Task: estimate the HSE06 on r2SCAN geometries result for β-phase Ga2O3 (C2/m) at a doping level of 3.2×10²¹ cm⁻³ (W substituting for 8.33% of the Ga atoms) (periodically repeated neutral dopants, site with 6 O neighbors and point symmetry m, r2SCAN lattice constants of the pristine host, no SOC) (remark: not checked against measurements).
Answer: calculated mean energy of the majority-spin W d level in the gap (above the valence band edge) 3.62 eV, calculated bottom of the majority-spin W d level in the gap (above the valence band edge) 3.17 eV, calculated top of the majority-spin W d level in the gap (above the valence band edge) 3.84 eV, filling of the majority-spin W d level in the gap 100 % and share on W of the majority-spin W d level in the gap 79 %

Q: What does DFT-r2SCAN give for SnO2 (P42/mnm) doped on the Sn site at an atomic ratio W/(W + Sn) = 3.12% (8.6×10²⁰ cm⁻³) (periodic charge-neutral doping, pristine r2SCAN lattice constants, SOC not included) (remark: not checked against measurements)?
A: The calculated mean energy of the majority-spin W d level in the gap (above the valence band edge) is 1.57 eV, the calculated bottom of the majority-spin W d level in the gap (above the valence band edge) is 1.55 eV, the calculated top of the majority-spin W d level in the gap (above the valence band edge) is 1.58 eV, the filling of the majority-spin W d level in the gap is 100 % and the share on W of the majority-spin W d level in the gap is 70 %.